DFT results

Crystal & Space group & Method & Result \\
\hline
Ba3In4O9 & R32 & r²SCAN & computed bandgap energy 2.26 eV \\
Mn3Zn5 & Cmmm & r²SCAN & ρ 7.25 g/cc; formation energy with respect to competing phases 22 meV/atom; atomization energy per atom 2.22 eV/atom; density of states at the Fermi level 0.40 per eV per atom \\